Simulation summary

[HSE] Be4Nb3TaB4 (P-6m2): calculated energy band gap = 0.00 eV
[r2SCAN+U] Ti11V13O54 (P-1) (remark: the magnetic order is undecided): largest atomic magnetic moment = 0.76 μB, magnetization = 0.01 T, energy gain of the FM state over the most stable alternative spin configuration = 0.0 meV per magnetic atom
[r²SCAN] InCuCo2MnSi (Pmmn) (remark: the magnetic order is undecided): total magnetic moment per atom = 0.86 μ_B/atom
[r2SCAN+rVV10] Hf4S5 (Pmn2_1): formation enthalpy = -1.74 eV per atom
[r²SCAN] CuTaLaSi (Cmcm): formation enthalpy = -0.48 eV per atom
[r²SCAN] Ir5Ni5Ba7Rb3O30 (R3m): bulk modulus B = 97 GPa
[HSE06+D3] Tl4In2TeSe4 (Cmc21): calculated minimum direct energy gap = 1.60 eV, calculated Eg (with SOC) = 1.38 eV, volumetric mass density = 7.42 g/cm3, energy relative to competing phases = 62 meV per atom
[r²SCAN] Al3CoO6 (R32): bulk modulus B = 261 GPa
[r²SCAN] Sr4S3 (I-43m): volumetric mass density = 3.35 g/cm3, energy relative to competing phases = 55 meV per atom, cohesive energy per atom = 4.35 eV per atom
[r2SCAN+rVV10] Mn3Se2S (R-3m): formation enthalpy = -0.98 eV per atom
[r²SCAN] MgCdSi (Pnma): formation enthalpy = 0.06 eV per atom
[r2SCAN+rVV10] Sr3As4O12I2 (P-3): volume per atom = 17.2 Å³/atom
[r2SCAN+rVV10] Bi (P-3c1): volumetric mass density = 8.84 g/cm3, energy relative to competing phases = 83 meV per atom, cohesive energy per atom = 2.44 eV per atom, density of states at the Fermi level = 0.15 per eV per atom; vs experiment: Bi (R-3m): density 9747 kg/m³, cohesive energy 210 kJ/mol (atomization enthalpy at 0 K)
[HSE] Rb3Fe2GaO6 (P2221): calculated minimum direct energy gap = 4.66 eV
[r²SCAN] CsSi (I4_1/acd), (110)-oriented surface: surface formation energy = 0.26 J/m2
[GGA-PBEsol] IrCo7Mg4Y4 (Cmm2): volumetric mass density = 6.13 g/cm3, energy relative to competing phases = 83 meV per atom, density of states at the Fermi level = 1.05 per eV per atom